Simulation summary

Q: What does HSE06 (partly with r2SCAN force constants) + T-matrix and Boltzmann transport give for vanadium at the C position in 3C-carborundum (F-43m) (charge state +3, off-site V (interstitial–vacancy-like), free-carrier scattering neglected, defect concentration 1×10²⁰ cm⁻³) (remark: the same calculation in r2SCAN missed its lab check on dopants that give free carriers; may not be converged in the phonon mesh)?
A: The phonon thermal conductivity at 300 K with the defect's mass mismatch but unchanged force constants is 304 W/(m·K).